Simulation summary

Formula  Space group  Case  Functional  Remark  Result
cubic indium(III) oxide  -  Mg(In) defect, charge +1, spin 1, on the In site with 6 O at a mean 2.19 Å, about C1 symmetry, nucleus: In with 5 O at 2.09 to 2.20 Å, 3.7 Å from the atom with the most spin  HSE06  a lower, rearranged state exists  quadrupolar coupling constant C_Q of ¹¹⁵In -119 MHz; quadrupole asymmetry parameter 0.53; Voronoi spin population of the atom -0.004 electrons; PAW-sphere s spin population of the atom -0.007 electrons; N_p↑ − N_p↓ in the atom's PAW sphere -0.006 electrons; d-projected spin magnetization within the atom's PAW sphere 0.005 electrons
monoclinic IGZO  P2/m, No. 10  Ir(Ga) defect, Ga and Zn ordered in rows, charge +3, spin 1/2, about Cs symmetry, nucleus: In with 6 O at 2.15 to 2.33 Å, 3.73 Å from the atom with the most spin  HSE06  -  quadrupolar coupling constant C_Q of ¹¹⁵In 217 MHz; quadrupole asymmetry parameter 0.49; Voronoi spin population of the atom -0.001 electrons; N_p↑ − N_p↓ in the atom's PAW sphere -0.001 electrons